Computed values

| formula | system | theory | remark | energy relative to the wurtzite phase [meV per formula unit] |
|---|---|---|---|---|
| rock salt GaN with Mg on 16.7% of the cation sites and Ge on 16.7% of the cation sites | stress-free, one quasi-random Ga32Mg8Ge8N48 cell | DFT (PBEsol) | the same calculation in r2SCAN+rVV10 missed its lab check | 615.4 |
| rock salt AlN with Be on 4.17% of the cation sites and Si on 4.17% of the cation sites | stress-free, one quasi-random Al44Be2Si2N48 cell | r²SCAN+rVV10 | this method missed its lab check | 352.3 |
| layered hexagonal (held flat) AlN with B on 16.7% of the cation sites and Lu on 16.7% of the cation sites | stress-free, one quasi-random Al32B8Lu8N48 cell | HSE06 on r²SCAN+rVV10 geometries | not checked against measurements | 219.1 |
| layered hexagonal (held flat) BeO with Zn on 16.7% of the cation sites | stress-free, one quasi-random Be40Zn8O48 cell | DFT (LDA) | not checked against measurements | 298.8 |
| B3-type Al0.67Sc0.33N with cation-site occupancies of 8.33% Zn and 8.33% Hf | relaxed lattice parameters and positions (zero stress), one Al24Sc16Hf4Zn4N48 SQS, no configurational averaging | DFT (r2SCAN) | not checked against measurements | 118.9 |
| magnesium and tungsten co-doped AlN, hexagonal BN-like polymorph with planarity enforced, 12.5% and 4.17% of cation sites respectively | relaxed lattice parameters and positions (zero stress), one Al40Mg6W2N48 SQS, no configurational averaging | DFT (LDA) | not checked against measurements | 92.7 |
| zinc and germanium co-doped GaN, hexagonal BN-like polymorph with planarity enforced, 25% and 25% of cation sites respectively | relaxed lattice parameters and positions (zero stress), one Ga24Zn12Ge12N48 SQS, no configurational averaging | r²SCAN+rVV10 | not checked against measurements | 457.6 |
| zinc blende AlN with C on 2.08% of the anion sites and O on 2.08% of the anion sites | Al48CN46O supercell, cell shape and volume relaxed to zero stress | DFT (LDA) | not checked against measurements | 46.1 |
| rocksalt (RS) Al0.75Sc0.25N supercell with substitutional doping of 8.33 Si per 100 cations and 8.33 C per 100 anions | relaxed lattice parameters and positions (zero stress), one Al32Sc12Si4C4N44 SQS, no configurational averaging | r²SCAN+rVV10 | this method missed its lab check | 259.7 |
| indium and gadolinium co-doped AlN, hexagonal BN-like polymorph with planarity enforced, 4.17% and 4.17% of cation sites respectively | relaxed lattice parameters and positions (zero stress), one Al44In2Gd2N48 SQS, no configurational averaging | r²SCAN+rVV10 | not checked against measurements | 248.5 |
| sphalerite-structure ZnS:Cd (50 at.% of cations) | relaxed lattice parameters and positions (zero stress), one Zn24Cd24S48 SQS, no configurational averaging | r²SCAN+rVV10 | not checked against measurements | -3.0 |
| Sr/Ge co-doped rocksalt AlN with 4.17% Sr and 4.17% Ge on the cation sites | relaxed lattice parameters and positions (zero stress), one Al44Sr2Ge2N48 SQS, no configurational averaging | r²SCAN+rVV10 | this method missed its lab check | 420.8 |
| magnesium and tin co-doped GaN, hexagonal BN-like polymorph with planarity enforced, 25% and 25% of cation sites respectively | relaxed lattice parameters and positions (zero stress), one Ga24Mg12Sn12N48 SQS, no configurational averaging | DFT (PBEsol) | not checked against measurements | 268.9 |
| zinc blende AlN with Ga on 8.33% of the cation sites and La on 8.33% of the cation sites | stress-free, one quasi-random Al40Ga4La4N48 cell | DFT (LDA) | not checked against measurements | 43.5 |
| zinc blende ZnO with Ce on 2.08% of the cation sites and compensating vacancies on 2.08% of the cation sites | stress-free, one quasi-random Zn46CeO48 cell | DFT (r2SCAN) | not checked against measurements | 17.7 |
| Be/Sn co-doped rocksalt AlN with 4.17% Be and 4.17% Sn on the cation sites | relaxed lattice parameters and positions (zero stress), one Al44Be2Sn2N48 SQS, no configurational averaging | DFT (PBEsol) | the same calculation in r2SCAN+rVV10 missed its lab check | 265.3 |
| rock salt Zn0.67Mg0.33O with Al on 8.33% of the cation sites and compensating vacancies on 4.17% of the cation sites | stress-free, one quasi-random Zn26Mg16Al4O48 cell | DFT (PBEsol) | the same calculation in r2SCAN+rVV10 missed its lab check | 6.5 |
| Zn/Ge co-doped rocksalt AlN with 4.17% Zn and 4.17% Ge on the cation sites | relaxed lattice parameters and positions (zero stress), one Al44Zn2Ge2N48 SQS, no configurational averaging | DFT (r2SCAN) | the same calculation in r2SCAN+rVV10 missed its lab check | 409.4 |
| Mg/Sn co-doped rocksalt GaN with 4.17% Mg and 4.17% Sn on the cation sites | relaxed lattice parameters and positions (zero stress), one Ga44Mg2Sn2N48 SQS, no configurational averaging | DFT (LDA) | the same calculation in r2SCAN+rVV10 missed its lab check | 796.1 |
| rock salt GaN with Be on 12.5% of the cation sites and Ge on 12.5% of the cation sites | stress-free, one quasi-random Ga36Be6Ge6N48 cell | DFT (LDA) | the same calculation in r2SCAN+rVV10 missed its lab check | 836.5 |
| Mg/Sn co-doped rocksalt AlN with 25% Mg and 25% Sn on the cation sites | relaxed lattice parameters and positions (zero stress), one Al24Mg12Sn12N48 SQS, no configurational averaging | r²SCAN+rVV10 | this method missed its lab check | 231.5 |
| Na/Y co-doped rocksalt ZnO with 16.7% Na and 16.7% Y on the cation sites | relaxed lattice parameters and positions (zero stress), one Zn32Na8Y8O48 SQS, no configurational averaging | DFT (LDA) | the same calculation in r2SCAN+rVV10 missed its lab check | -3.3 |
| ZnO in the NaCl (B1) structure with 4.17% germanium on the metal sites and compensating metal vacancies on 4.17% of them | relaxed lattice parameters and positions (zero stress), one Zn44Ge2O48 SQS, no configurational averaging | DFT (LDA) | the same calculation in r2SCAN+rVV10 missed its lab check | 139.9 |
| layered hexagonal (held flat) Al0.67Sc0.33N with Ca on 8.33% of the cation sites and Ti on 8.33% of the cation sites | stress-free, one quasi-random Al24Sc16Ti4Ca4N48 cell | DFT (PBEsol) | not checked against measurements | 24.0 |